r2SCAN run on Sn on the Si site at the (112)[1-10] symmetric tilt grain boundary in C11b MoSi2, on an Si site in the boundary plane, one solute per 0.82 nm² (remark: not checked against measurements; the solute relaxes over 1 Å off that site) finished: segregation energy from a substitutional site in bulk MoSi2 (negative if bound) = -0.81 eV